Simulation summary

tetragonal SrTiO3 (space group I4/mcm), Al on Ti's site next to a vacancy of O, charge +2, spin 1/2, on the O site with 4 Sr and 2 Ti at a mean 2.49 Å, about C1 symmetry, nucleus: Sr with 11 O at 2.64 to 2.80 Å, 2.67 Å from the atom with the most spin
functional: PBEsol on HSE06 geometries
remark: some of the distortion may be the host's own; the isotropic part lacks core polarization
isotropic HFC of ⁸⁷Sr: 3.63 MHz
dipolar hyperfine coupling constant T of ⁸⁷Sr (A∥ = a_iso + 2T): 0.23 MHz